First-principles data

With LAK, we obtain for tetragonal BaPd₂AsSb (I4/mmm) (shear strain of +6.75% between the [001] and [110] directions) an electronic density of states near the Fermi level (within about 0.2 eV) of 0.382 states/eV per atom.
With DFT (LDA), we obtain for Ca2Au4Zn3Ga (P-4m2) (remark: doubtful) an electronic density of states near the Fermi level (within about 0.2 eV) of 0.427 states/eV per atom.
Calculations on orthorhombic TaSiC₂ (Pmm2) (using the GeSiC₂ cell parameters) with DFT-PBEsol yield an electronic density of states near the Fermi level (within about 0.2 eV) of 0.253 states/eV per atom and a mean magnitude of the group velocity on the Fermi surface of 5.675 10⁵ m/s.
With DFT (LDA), we obtain for orthorhombic Zr₃GeN (Cmcm) an electronic density of states near the Fermi level (within about 0.2 eV) of 0.467 states/eV per atom.
Calculations on cubic MgHfNi₄ (F4̄3m) with DFT-PBEsol yield an electronic density of states near the Fermi level (within about 0.2 eV) of 0.694 states/eV per atom, a shear modulus (VRH average) of 81.53 GPa, a Young's modulus (Voigt–Reuss–Hill average) of 211.6 GPa, a single-crystal elastic constant C11 of 256.3 GPa, a single-crystal elastic constant C12 of 133.2 GPa and a single-crystal elastic constant C44 of 98.42 GPa.
Calculations on HfCuSi (P63/mmc) with OFR2 yield an electronic density of states near the Fermi level (within about 0.2 eV) of 0.352 states/eV per atom.
Calculations on IrNiAg2Al6 (Amm2) with DFT-r2SCAN yield an electronic density of states near the Fermi level (within about 0.2 eV) of 0.225 states/eV per atom.
With DFT (LDA), we obtain for rhombohedral Sc₂Rh₄ZnAl (R3̄m) an electronic density of states near the Fermi level (within about 0.2 eV) of 0.337 states/eV per atom.
Calculations on monoclinic IrSnS₄ (P2/m) with MS0 yield an electronic density of states near the Fermi level (within about 0.2 eV) of 0.442 states/eV per atom.
With SCAN, we obtain for WRu2Zn (Fm-3m) an electronic density of states near the Fermi level (within about 0.2 eV) of 0.103 states/eV per atom.
With DFT-HSE06, we obtain for monoclinic Eu₂Pd₂Ag (C2/c) an electronic density of states near the Fermi level (within about 0.2 eV) of 0.282 states/eV per atom, a near-EF spin polarization of 21.83 % and a maximum atom-resolved spin moment of 6.979 Bohr magnetons.
With DFT (LDA), we obtain for hexagonal InTa₃Bi₅ (P6/mmm) (-3% biaxial strain parallel to (101̄0), zero out-of-plane strain) an electronic density of states near the Fermi level (within about 0.2 eV) of 0.518 states/eV per atom.
Calculations on tetragonal BaMgNi₅P₂ (P4/mmm) with DFT (LDA) yield an electronic density of states near the Fermi level (within about 0.2 eV) of 0.670 states/eV per atom.
Calculations on D1a WNi₄ (using the MnNi₄ cell parameters) with DFT (LDA) yield an electronic density of states near the Fermi level (within about 0.2 eV) of 0.815 states/eV per atom.
With DFT-r2SCAN, we obtain for Mg4Ce2PtCu (Amm2) an electronic density of states near the Fermi level (within about 0.2 eV) of 1.018 states/eV per atom, a near-EF spin polarization of 56.62 % and a maximum atom-resolved spin moment of 0.990 Bohr magnetons.
With DFT-PBEsol, we obtain for LuNiSi2 (Cmcm) an electronic density of states near the Fermi level (within about 0.2 eV) of 0.553 states/eV per atom.